CSi₇ (space group No. 156) by PET-OMAD-S (machine-learned potential) -> shear modulus (Hill average) 56.28 GPa, Young's modulus (Hill average) 142.0 GPa, elastic constant C11 162.9 GPa, elastic constant C12 59.79 GPa, elastic constant C13 53.91 GPa, elastic constant C33 245.0 GPa
InAl₂P₂As (space group No. 156) by WC -> mean electron effective mass 0.34 m_e
half-Heusler hafnium nickel tin (space group No. 216) by DFT-PBEsol -> bulk modulus 141 GPa
Ga₂ScN₃ (space group No. 119) by DFT-PBEsol -> density 5.096 g/cm³, mean distance to the nearest neighbour 1.984 Å, lattice constant a 3.265 Å, lattice constant c 13.85 Å, mean distance from the Sc site to its 4 nearest neighbours 2.063 Å
KZnAs (space group No. 187) by DFT-PBEsol -> hole mass (harmonic mean over directions) 0.155 m_e
antifluorite magnesium germanide by DFT (LDA) (remark: doubtful: the gap is so narrow that the bands may be crossed or inverted) -> calculated band gap 0.09 eV; vs experimental value: band gap 0.57 eV (0 K, indirect)
YAu₂ (space group No. 139) by DFT-PBEsol -> elastic constant C13 86.31 GPa, elastic constant C33 224.9 GPa, elastic constant C44 38.98 GPa, Poisson's ratio (Hill average) 0.335, longitudinal speed of sound in a polycrystal 3.606 km/s, transverse speed of sound in a polycrystal 1.796 km/s
NaCl-type cesium fluoride, at p = 2 GPa by DFT-PBEsol -> hole mass (harmonic mean over directions) 1.608 m_e, shear modulus (Hill average) 12.07 GPa, Young's modulus (Hill average) 32.59 GPa, elastic constant C11 72.43 GPa, elastic constant C12 18.06 GPa; vs experimental value: CsF (Fm-3m) at ambient pressure: C12 12.45 GPa (300 K); CsF (NaCl structure, Fm-3m) at ambient pressure: shear modulus 9.61 GPa (polycrystal, 298 K, Voigt-Reuss-Hill average of single-crystal constants, from single-crystal elastic constants), Young's modulus 25.41 GPa (polycrystal, 298 K, Voigt-Reuss-Hill average of single-crystal constants, from single-crystal elastic constants), C11 44.06 GPa (single crystal, 298 K, adiabatic, ultrasonic)